DFT results

According to DFT (r2SCAN), Cd interstitial in hydrogenated amorphous silicon nitride (a-SiN:H, 20 at.% H) (net charge 0, mean of per-cell minimum-energy sites) (remark: this method missed its lab check; the glass is a bond-switching model) has a distance from Cd to its nearest atom of 2.39 Å.
According to r2SCAN+rVV10, the reaction Al(py)* + pyridine(g) → Al(py)2* (py = pyridine) at a top Al atom (originally bonded to 5 F) on α-AlF3(01-12) at the pentacoordinated surface site (periodic surface cell, 1.92 nm² in area) (remark: not checked against measurements; a state may be metastable) has a reaction energy of the ligand's uptake of 0.77 eV.
At the DFT (r2SCAN) level, an O atom (bonded to 4 Zn; 3.02 Å from the defect) at an O vacancy (charge 0; the missing O was bonded to 1 In and 4 Zn; nearest metals Zn at 1.7 Å, Zn at 1.7 Å, In at 2.3 Å, Zn at 2.3 Å and Zn at 2.4 Å) in amorphous In-Zn oxide (In:Zn = 1:5) (remark: not checked against measurements; a learned potential made the glass; it may ionize in a larger cell; with the core hole its sign may differ) shows an initial-state O 1s binding-energy shift (relative to its element's mean in the defect-free film) of -0.01 eV and an initial-state O 1s binding-energy shift (relative to the same atom without the defect) of -0.11 eV.
According to PBEsol ΔSCF on HSE06 geometries, a Si atom (bonded to 3 O at 1.61 to 1.64 Å and 1 Si at 2.40 Å; 1.2 Å from the defect's centre; 3.3 Å into the amorphous SiO2 from the interface) at an O vacancy (charge 0; 2.7 Å into the amorphous SiO2 from the interface) in a stack of model 3 of the SiO2/Si(001) interface (remark: atoms' shifts narrowly missed their lab check; one small model of the interface; the frozen core made Si's shifts 12% too large in test molecules; includes this model's interface dipole) has a core-level Si 2p binding-energy shift (relative to the mean line inside the Si without the defect) of 2.87 eV, an initial-state part of the Si 2p shift (relative to the mean line inside the Si without the defect) of 1.15 eV and a final-state (screening) part of the Si 2p shift (relative to the mean line inside the Si without the defect) of 1.72 eV.
According to r2SCAN+rVV10//rev-vdW-DF2, hydrogen adatom on iodine-precovered iridium (111) (3.9 × 10¹⁴ I atoms/cm²) (slab area 1.03 × 10⁻¹⁴ cm² per cell) (remark: the same calculation in rev-vdW-DF2 missed its lab check on clean surfaces) has a formation energy (against H2(g)) of -0.56 eV and a change in adsorption energy from the clean surface (positive if weaker) of 0.06 eV.
According to harmonic transition-state theory on RPBE//rev-vdW-DF2, the reaction Sc(CH3NC(CH3)NCH2)(Me-amd)* → Sc(Me-amd)* + CH3NC(CH3)NCH2* on Sc/Si-terminated ScSi(010) (axes c < a < b) (Me-amd: N,N'-dimethylacetamidinate) (remark: the program warned about an electronic state) has a log10 of the forward rate constant in s⁻¹ (200 °C) of -9.1, a log10 of the forward rate constant in s⁻¹ (300 °C) of -5.4, a log10 of the forward rate constant in s⁻¹ (400 °C) of -2.7 and a log10 of the backward rate constant in s⁻¹ (300 °C, per site at unit coverages) of 6.2.
According to LAK, orthorhombic La2Rh3Si5 (space group Ibam) (r2SCAN-optimized geometry with lattice parameters c < a < b) has a product ρλ of resistivity and mean free path (constant mean free path, along a) of 35.5 ×10⁻¹⁶ Ω m², a product ρλ of resistivity and mean free path (constant mean free path, along b) of 25.1 ×10⁻¹⁶ Ω m², a product ρλ of resistivity and mean free path (constant mean free path, along c) of 19.9 ×10⁻¹⁶ Ω m² and a product ρλ of resistivity and mean free path (constant mean free path, from the conductivity's mean over directions) of 25.4 ×10⁻¹⁶ Ω m².
According to r2SCAN ΔSCF, zinc replacing tin in rutile SnO2 (charge -2, atom: Sn with 6 O at 2.01 to 2.10 Å, 3.1 Å from the defect) (remark: such values missed their lab check, which had only other elements) has a core-level Sn 3d binding-energy shift (relative to the perfect crystal) of -0.98 eV, an initial-state part of the Sn 3d shift (relative to the perfect crystal) of -0.98 eV and a final-state (screening) part of the Sn 3d shift (relative to the perfect crystal) of 0.00 eV.
According to DFT-PBEsol, antipolar o-Hf0.5Zr0.5O2 (Pbca) with 12.5% Gd cation substitution compensated by 3.12% vacancies on the O sublattice (zero pressure, one Hf14Zr14Gd4O62 SQS) (remark: not checked against measurements) has an energy relative to the polar Pca21 phase of 0.0 meV per formula unit.
According to DFT (r2SCAN), monoclinic (P21/c) Hf0.5Zr0.5O2 with Ca on 3.12% of the cation sites and compensating vacancies on 1.56% of the O sites (clamped to the polar phase's (111) plane at 0% biaxial strain, in its own lowest orientation, one quasi-random Zr16Hf15CaO63 cell) (remark: not checked against measurements; the monoclinic phase is strongly distorted) has a mean static permittivity (at fixed strain) of 27.4, a static permittivity normal to the film (at fixed strain, with its long axis at about 55° to the film's normal, its twofold axis at about 55° to the film's normal and the normal within its acute angle) of 22.2, a mean optical permittivity of 4.63, a lowest principal static permittivity (at fixed strain) of 16.6, a middle principal static permittivity (at fixed strain) of 24.2 and a highest principal static permittivity (at fixed strain) of 41.2.
According to HISS, an O vacancy near the Al2O3/4H-SiC(0001) interface (3.1 Å from the C-face 4H-SiC (000-1) interface (interface 2) into the amorphous Al2O3, bonded to 3 Al) (remark: one site in one model; shallow levels aren't counted; a nearby site is lower; a lower state of another sort isn't counted; a lower structure may be missing) has a stable charge with the Fermi level at the VBM of 4H-SiC of 2 e and a stable charge with the Fermi level at the CBM of 4H-SiC of 0.00 e.
According to HSE06-D3(BJ)//r2SCAN+rVV10, the etch step (*O)3Si(OH) + HCOOH(g) → (*O)2Si(OCHO)(OH) + *OH (HCOOH breaking the Si-O back bond) on α-cristobalite SiO2(101) slab terminated by 4.9 single Si–OH groups per nm² of surface (simulation box with 1.63 nm² in-plane area) has a calculated gap of the thin slab with its surface states (before the step) of 7.75 eV, a highest occupied level of the slab (before the step, relative to vacuum) of -9.19 eV, a lowest unoccupied level of the slab (before the step, relative to vacuum) of -1.44 eV, a calculated gap of the thin slab with its surface states (at the transition state) of 7.46 eV and a calculated gap of the thin slab with its surface states (with the products adsorbed) of 7.20 eV.